DFT results

When Zr₂NCl in #187 is calculated with GGA-PBE, the density of electronic states g(E) within roughly 0.2 eV on either side of the Fermi level is 0.369 states/eV per atom and the average band velocity magnitude at E_F is 3.959 10⁵ m/s. We ran GGA-PBEsol on WO₃ (tungsten trioxide) in #221 and found that its softest optical mode frequency at q = 0 (negative if unstable) is -270.8 cm-1. When WMoRu₆ intermetallic in #187 ((112̄0)-plane biaxial strain: -1.5%) is calculated with GGA-PBE, the density of electronic states g(E) within roughly 0.2 eV on either side of the Fermi level is 1.016 states/eV per atom, the E(ε) − E(0) is 12.40 meV atom⁻¹ and the average of the two in-plane principal stresses (tension taken as positive) is -9.324 GPa. When B₂NP in #115 (67% unlike-species pairs, Pm ordering) is calculated with r²SCAN (remark: doubtful: it includes the strain energy of another functional's geometry), the relative energy vs. R3m ordering is -25.03 meV atom⁻¹. When Pd₂GeSi in #26 is calculated with RPBE (remark: doubtful: it includes the strain energy of another functional's geometry), the formation energy per atom is -0.41 eV atom⁻¹. When Hf₃GeO₈ in #111 (using the Hf₃ZrO₈ cell parameters) is calculated with GGA-PBE, the mean distance to the closest neighbouring atom is 1.987 angstrom and the average Ge-site bond length (4 nearest neighbors) is 1.822 angstrom. When HfNiGe2 in Pmmn is calculated with revPBE, the density of electronic states g(E) within roughly 0.4 eV on either side of the Fermi level is 0.418 states/eV per atom. When WMoTe₄ (tungsten molybdenum telluride) in #11 is calculated with PBE+D3(BJ), the formation energy per atom is -0.18 eV atom⁻¹.